wurtzite AlN with Ca on 8.33% of the cation sites and Ge on 8.33% of the cation sites (stress-free, one quasi-random Al40Ca4Ge4N48 cell) was studied in r²SCAN+rVV10, where its effective coordination number of N equals 3.7 and its mean interatomic distance from N to its bonded neighbors equals 1.899 Å.